## dried amorphous SiO2, with strained, exposed Si and 1.4 free OH per nm², surface O atom (bonded to Si, and to Al of the adsorbate; 0.9 Å below the adsorbate-free surface's top heavy atom) beside reacted AlEt3 (split into C4H10Al (on O) and C2H5 (on Si)), coverage 0.69 per nm²
r²SCAN ΔSCF on r²SCAN+rVV10 geometries results
remark: its lab check passed, but had no case like this; one small patch, and a learned potential made the glass; the surface is metastable, as it has a lower form; other products may be lower
EB(O 1s) (adsorbate-free surface E_vac = 0, calibrated to one experimental line): 536.90 eV
ΔEB(O 1s) relative to the substrate line: -1.27 eV
ΔBE_initial(O 1s) vs. substrate peak: -1.01 eV
O 1s core-level shift from the substrate line (final-state part only): -0.26 eV

## a-Al2O3 (7.2 OH/nm²), O atom (in CHO2; bonded to C; accepting an H bond from O) of reacted HCOOH (split into CHO2 (on Al) and H (on O)), adsorbate coverage of 0.90 per nm²
r²SCAN ΔSCF on r²SCAN+rVV10 geometries results
remark: one small patch, and a learned potential made the glass; the surface is metastable, as it has a lower form; other products may be lower
EB(O 1s) (adsorbate-free surface E_vac = 0, calibrated to one experimental line): 537.60 eV
ΔEB(O 1s) relative to the substrate line: 1.57 eV
ΔBE_initial(O 1s) vs. substrate peak: 0.87 eV
O 1s core-level shift from the substrate line (final-state part only): 0.70 eV

## bare monoclinic HfO2(-111), O atom (in HO2; bonded to H and O, and to Hf of the surface) of reacted H2O2 (split into HO2 (on Hf) and H (on O)), coverage 0.76 per nm²
HSE06 ΔSCF on r²SCAN+rVV10 geometries results
remark: its lab check passed, but had no case like this; other products may be lower; less sure, as electrons probably drifted into a level that the hole pulls down
EB(O 1s) (adsorbate-free surface E_vac = 0, calibrated to one experimental line): 538.86 eV
ΔEB(O 1s) relative to the substrate line: 3.37 eV